- supported Re_2 cluster on NH2- and NH-covered β-Si3N4(10-10) (4.5 and 4.5 per nm², respectively), lowest-energy 3D or upright configuration: r2SCAN+rVV10 (remark: may include a change of the surface itself) minimum Re–Re distance within the cluster 2.09 angstrom, minimum distance to surface N atoms 2.26 angstrom, sum of the Bader charges of the cluster atoms -0.04 e, net spin magnetization of the cluster by Hirshfeld partitioning 1.9 μB, adhesion energy of the cluster to the support, without cluster relaxation energy (positive = attractive) 2.18 eV